Q: What does DFT-r2SCAN give for an O atom (bonded to 3 In and 1 Ga; 2.75 Å from the defect) at an O vacancy (charge 0; the missing O was bonded to 1 In and 2 Ga; nearest metals In at 1.8 Å, Ga at 1.8 Å, Ga at 2.7 Å, Ga at 3.0 Å and In at 3.6 Å) in amorphous InGaO_x (In/Ga = 2/1) (remark: such values missed their lab check; a learned potential made the glass; the structure isn't a minimum in HSE06; it may ionize in a larger cell)?
A: The ¹⁷O quadrupolar coupling constant C_Q is -2.44 MHz and the EFG asymmetry parameter η is 0.89.